First-principles data

Formula	Space group	Case	Method	Result
hexagonal LiBaBi intermetallic	P6̄2m	-1% uniaxial deformation along [0001]	SevenNet-0 (machine-learned potential)	energy relative to the unstrained cell 0.331 meV/atom; uniaxial stress, positive in tension -0.291 GPa
WMo6	R-3	-3% biaxial strain in the (0001) plane, other dimensions held	EAM (force field)	energy relative to the unstrained cell 60.64 meV/atom; mean in-plane stress, positive in tension -22.22 GPa